Simulation summary

Calculations on holes in AgSnSeF [P4/nmm] with r2SCAN with spin–orbit coupling (remark: The undoped crystal's own electrons and holes change the coefficient by 10 μV/K or more up to 10¹⁸ per cm³ at 900 K, and the second set's often at heavier doping and lower temperature too. Those values hang on the gap, and on giving electrons and holes the same relaxation time. r2SCAN usually makes a gap too narrow. HSE06 gives these bands a gap of 1.60 eV) yield a Seebeck coefficient at 300 K (doping 1e+18 per cm³) of 651 μV/K, a Seebeck coefficient at 300 K (doping 1e+19 per cm³) of 453 μV/K, a Seebeck coefficient at 300 K (doping 1e+20 per cm³) of 255 μV/K and a Seebeck coefficient at 300 K (doping 1e+21 per cm³) of 71 μV/K.